compound & symmetry & case & method & remark & specific surface energy [J/m^2] & measured \\
\hline
zinc-blende ZnS & F-43m & (110) surface, 7.6 Å film & DFT (PBEsol) & - & 0.5 & - \\
vacancy-ordered double perovskite Cs2WCl6 & Fm-3m & (110) surface, 7.2 Å film & DFT (PBEsol) & - & 0.1 & - \\
NbSi$_{2}$C$_{3}$ & P3m1, trigonal & (11-20) surface, thickness t = 9.4 Å & DFT-LDA & doubtful: it includes the strain energy of another functional's geometry & 2.4 & - \\
CsRbH$_{2}$ & R-3m, rhombohedral & (11-20) surface, thickness t = 4.4 Å & PW91 & doubtful: it includes the strain energy of another functional's geometry & 0.2 & - \\
CaCd$_{2}$P$_{2}$ & P-3m1, trigonal & (11-20) surface, thickness t = 8.5 Å & PBE+D3 & doubtful: it includes the strain energy of another functional's geometry & 1.0 & - \\
SrAl$_{4}$ & I4/mmm, tetragonal & (100) surface, thickness t = 6.6 Å & DFT (PBEsol) & - & 1.0 & - \\
HfTiN2 & P4/mmm & (110) surface, 4.4 Å film & DFT (PBEsol) & - & 1.6 & - \\
Al5PAs3Sb & Imm2 & (010) surface, 4.1 Å film & DFT (PBEsol) & doubtful: it includes the strain energy of another functional's geometry & 0.6 & - \\
TaNiAl$_{2}$ & I-4m2, tetragonal & (100) surface, thickness t = 7.5 Å & WC & doubtful: it includes the strain energy of another functional's geometry & 2.0 & - \\
AgAuSn & I4mm, tetragonal & (100) surface, thickness t = 9.2 Å & DFT (PBEsol) & - & 0.8 & - \\
Ca$_{2}$N & R-3m, rhombohedral & (11-20) surface, thickness t = 7.1 Å & DFT-LDA & doubtful: it includes the strain energy of another functional's geometry & 0.9 & - \\
Y$_{2}$BiO$_{2}$ & I4/mmm, tetragonal & (100) surface, thickness t = 5.8 Å & DFT-LDA & - & 1.2 & - \\
Ag$_{2}$NiSn & P4/nmm, tetragonal & (100) surface, thickness t = 8.4 Å & PET-OMat-S (machine-learned potential) & - & 0.8 & - \\
Mg3O2Se & P-3m1 & (11-20) surface, 6.6 Å film & DFT (PBE) & - & 0.5 & - \\
InY2AlN4 & P3m1 & (11-20) surface, 7.2 Å film & PET-OMat-S (machine-learned potential) & - & 0.9 & - \\
TiO & P-6m2, hexagonal & (11-20) surface, thickness t = 4.2 Å & PBEsol+U & doubtful: it includes the strain energy of another functional's geometry & 2.4 & - \\
pyrite-type MgF$_{2}$ & - & (001) surface, thickness t = 7.4 Å & DFT (PBE) & doubtful: it includes the strain energy of another functional's geometry & 0.7 & - \\
MnNbAs$_{2}$ & P-3m1, trigonal & (11-20) surface, thickness t = 3.4 Å & MACE-MPA-0 (machine-learned potential) & - & 0.9 & - \\
WMoSi$_{4}$ & Cmmm, orthorhombic & (100) surface, thickness t = 4.6 Å & PET-OMAD-S (machine-learned potential) & - & 2.2 & - \\
In$_{3}$P$_{2}$As & P3m1, trigonal & (11-20) surface, thickness t = 6.3 Å & r2SCAN meta-GGA & - & 0.7 & - \\
CdMnTe$_{2}$ & P3m1, trigonal & (11-20) surface, thickness t = 9.0 Å & DFT (PBE) & not the ground state; doubtful: it includes the strain energy of another functional's geometry & 0.3 & - \\
hexagonal WN & P-6m2, hexagonal & (11-20) surface, thickness t = 10.0 Å & DFT (PBEsol) & doubtful: it includes the strain energy of another functional's geometry & 2.1 & - \\
CaAl$_{2}$Si$_{2}$ & P-3m1, trigonal & (11-20) surface, thickness t = 6.2 Å & PBEsol+D3 & - & 1.2 & - \\
Cu$_{2}$GeSe$_{3}$ & Cc, monoclinic & (010) surface, thickness t = 5.9 Å & DFT (PBEsol) & - & 0.4 & - \\
CrB-type NbB & - & (001) surface, thickness t = 7.9 Å & DFT (PBEsol) & doubtful: it includes the strain energy of another functional's geometry & 3.6 & - \\
rutile TiO2 & P42/mnm & (100) surface, 4.6 Å film & revPBE & doubtful: it includes the strain energy of another functional's geometry & 0.4 & TiO2 (rutile, P42/mnm): mean surface energy 2.2 J/m² (anhydrous surface) \\
Ti3Co2NiSi3 & Amm2 & (110) surface, 5.2 Å film & PET-OMat-S (machine-learned potential) & - & 2.4 & - \\
TiMo5 & P4/mmm & (101) surface, 12.0 Å film & EAM (force field) & - & 2.3 & - \\
HfTiGeSi$_{3}$ & C2, monoclinic & (100) surface, thickness t = 4.3 Å & DFT (PBE) & doubtful: it includes the strain energy of another functional's geometry & 1.4 & - \\
3R-AgCrO$_{2}$ & - & (10-10) surface, thickness t = 4.4 Å & optB88-vdW & not the ground state; doubtful: it includes the strain energy of another functional's geometry & 2.1 & - \\
rock salt YSb & - & (110) surface, thickness t = 13.0 Å & optB88-vdW & - & 1.2 & - \\
hexagonal CdS & - & (10-10) surface, thickness t = 14.6 Å & DFT-LDA & - & 0.5 & - \\